DFT results

With Stillinger-Weber (force field), we obtain for Si (space group Ia-3) (-0.8% biaxial strain in the (001) plane) an energy relative to the unstrained cell of 0.667 meV/atom and a mean in-plane stress, positive in tension of -0.730 GPa.

Calculations on Pb2AlTaO6 (space group Fm-3m) with PBEsol yield a bulk modulus of 188 GPa.